Simulation summary

crystal  space group  method  VRH shear modulus G [GPa]  aggregate Young's modulus Y (VRH) [GPa]  isotropic Poisson ratio (VRH)  longitudinal sound speed in the polycrystalline material [km s⁻¹]  polycrystalline transverse sound velocity [km s⁻¹]  Debye temperature derived from elastic moduli [K]
MgAgAsO4  Cmcm  PET-OMat-S (machine-learned potential)  34.15  91.36  0.338  5.220  2.585  371.4